Computed values

formula  system  theory  remark  ground-state q_Bader(Ir) [e]  Bader charge of Ir with the core hole (hole charge included) [e]  peak-to-peak variation of the initial-state iridium 4f7/2 shift among like atoms [eV]
Ir(111) (clean surface)  surface Ir atom (bonded to 9 Ir, and to I and Hf of the adsorbate; 0.1 Å above the adsorbate-free surface's top heavy atom; one of 3 alike) beside intact adsorbed HfI4, 0.98 nm⁻² coverage  r2SCAN on r2SCAN+rVV10 geometries  partly dissociated, with a bond stretched by over 18%; at best metastable, as a reacted form is lower  -0.11  -0.24  0.13